Computed values

Task: estimate the MACE-MPA-0 (machine-learned potential) result for a neutral missing P atom (site 5 of 7) in BGa4In2P7 (space group Cm) (relative to the pure elements, supercell of 28 atoms).
Answer: formation enthalpy 0.8 eV

Q: What does PBEsol give for neutral antisite Mg on the Ca sublattice in calcium magnesium zinc germanide (Ca2MgZn4Ge3) (space group P-4m2) (relative to the pure elements, supercell of 30 atoms)?
A: The formation enthalpy is 1.8 eV.

Q: What does MACE-MPA-0 (machine-learned potential) give for a neutral As vacancy (site 2 of 3) in In8P5As3 (space group P3m1) (48-atom cell, from the pure elements)?
A: The formation enthalpy is 2.0 eV.

Q: What does r²SCAN give for a neutral missing Cd atom (site 2 of 3) in Cd3Hg3SeTe5 (space group P3m1) (relative to the pure elements, supercell of 36 atoms)?
A: The formation enthalpy is 2.8 eV.

Q: What does HSE06 give for a neutral missing Sc atom (site 2 of 2) in scandium indium nitride (Sc4In3N7) (space group Immm) (relative to the pure elements, supercell of 28 atoms) (remark: doubtful: it includes the strain energy of another functional's geometry)?
A: The formation enthalpy is 10.4 eV.

Q: What does r²SCAN give for a neutral Zn self-interstitial in ordered Cd0.4Zn0.6S0.4Se0.6 (space group Imm2) (relative to the pure elements, supercell of 30 atoms)?
A: The formation enthalpy is 2.6 eV.

Q: What does r2SCAN+D3(BJ) give for a neutral missing S atom (site 1 of 4) in ordered Hf0.8Ti0.2S0.8Se1.2 (space group P3m1) (relative to the pure elements, supercell of 45 atoms)?
A: The formation enthalpy is 4.6 eV.

Task: estimate the HSE06 result for a neutral Se self-interstitial in strontium yttrium silver selenide (Sr2YAgSe4) (space group P2/m) (relative to the pure elements, supercell of 32 atoms) (remark: doubtful: it includes the strain energy of another functional's geometry).
Answer: formation enthalpy 1.0 eV

Task: estimate the HSE06 result for a neutral H interstitial in Ga5NPAs3 (space group Cm) (30-atom cell, from the pure elements) (remark: doubtful: it includes the strain energy of another functional's geometry).
Answer: formation enthalpy -0.1 eV

Q: What does PET-OMAD-S (machine-learned potential) give for neutral antisite Sb on the Ge sublattice (site 2 of 2) in Ge5La8Sb (space group I-4) (relative to the pure elements, supercell of 28 atoms)?
A: The formation enthalpy is -0.7 eV.

Task: estimate the r2SCAN+D4 result for a neutral missing Mg atom in Cd2MgSSe2 (space group Immm) (relative to the pure elements, supercell of 30 atoms) (remark: doubtful: it includes the strain energy of another functional's geometry).
Answer: formation enthalpy 4.5 eV

Q: What does r²SCAN give for a neutral O vacancy (next to 1 Hf and 1 Zr) in Hf3ZrO8 (space group I-42m) (24-atom cell, from the pure elements) (remark: doubtful)?
A: The formation enthalpy is 6.4 eV.

Task: estimate the MACE-MPA-0 (machine-learned potential) result for a neutral Na-on-K antisite in K2NaTiOF5 (space group I4mm) (30-atom cell, from the pure elements).
Answer: formation enthalpy 0.7 eV

Task: estimate the LDA result for neutral antisite P on the Ga sublattice (site 5 of 5) in ordered Ga2.5Al0.5NP2 (space group Cm) (relative to the pure elements, supercell of 36 atoms) (remark: doubtful: it includes the strain energy of another functional's geometry).
Answer: formation enthalpy 2.0 eV

Task: estimate the PET-OMAD-S (machine-learned potential) result for a neutral Ge-on-Ir antisite (4-fold site) in La2AgIr3Ge4 (space group C222) (30-atom cell, from the pure elements).
Answer: formation enthalpy -0.2 eV

Task: estimate the PBEsol result for a neutral Pb vacancy in YbPb (space group P4/mmm) (32-atom cell, Pb-rich).
Answer: formation enthalpy 1.6 eV

Task: estimate the PBEsol result for neutral antisite Sb on the Au sublattice in gold silver antimonide (AuAgSb) (space group F-43m) (relative to the pure elements, supercell of 24 atoms).
Answer: formation enthalpy 1.2 eV

Q: What does rSCAN give for a neutral missing N atom (site 4 of 4) in CN4Nb2Ta3 (space group P3m1) (relative to the pure elements, supercell of 40 atoms) (remark: doubtful: it includes the strain energy of another functional's geometry)?
A: The formation enthalpy is 4.3 eV.

Task: estimate the HSE06 result for a neutral Ru-on-Hf antisite (site 2 of 3) in Hf5ZrRu6 (space group Cmmm) (36-atom cell, from the pure elements) (remark: doubtful: it includes the strain energy of another functional's geometry).
Answer: formation enthalpy 3.6 eV

Task: estimate the r2SCAN+D4 result for neutral antisite Sr on the Ba sublattice in barium strontium gold oxide (Ba4SrAu2O8) (space group I4/mmm) (relative to the pure elements, supercell of 30 atoms).
Answer: formation enthalpy -0.2 eV

Task: estimate the SevenNet-0 (machine-learned potential) result for a neutral Mo self-interstitial in ordered W0.5Mo0.5S0.25Te1.75 (space group P1) (relative to the pure elements, supercell of 24 atoms) (remark: doubtful: it includes the strain energy of another functional's geometry).
Answer: formation enthalpy 2.2 eV

Q: What does PBEsol give for neutral Xe at an interstitial site in scandium platinum zinc silicide (Sc3PtZn3Si2) (space group P31m) (relative to the pure elements, supercell of 27 atoms)?
A: The formation enthalpy is 9.5 eV.

Task: estimate the PBEsol result for a neutral missing Zn atom in BiO6SbZn2 (space group R-3) (relative to the pure elements, supercell of 40 atoms).
Answer: formation enthalpy 4.4 eV

Task: estimate the PET-OMat-S (machine-learned potential) result for a neutral Mo vacancy in Ta3Mo (space group P4/nmm) (32-atom cell, Ta-rich).
Answer: formation enthalpy 2.5 eV